DFT results

DFT-r2SCAN predicts that Fe₂AlO₆ (P321, #150) has a K_0 of 200 GPa.